{"formula": "clean (100) surface of TiN", "case": "reaction [C4H9S]* + GaMe3 → Me* + [C4H9S]GaMe2 (GaMe3 = trimethylgallium) at a full inhibitor layer of butanethiol (bound by BuSH → C4H9S* + ½ H2; 5.6 per nm²), less one molecule per cell,, lateral cell area 1.78 nm², under 10 Pa of gas", "xc": "transition-state theory on optB88-vdW//r2SCAN+rVV10", "remark": "not checked against measurements; from a constrained structure, not a true saddle; in the adsorbed product the ligand only bridges to the surface; the products lie above the transition state; the reference layer relaxed to a lower form; the top may be a constrained point on the way into the layer; with estimated vibrations", "log10(k_rev/s⁻¹) at 250 °C": 10.5}